| Crystal | Symmetry | Case | Method | Adsorption energy of atomic hydrogen with the structure optimized and evaluated by a machine-learning potential [eV] |
|---|---|---|---|---|
| Y2NiTe6 | Amm2 | (001) surface | PET-MAD, on a structure that it relaxed and DFT didn't | 1.21 |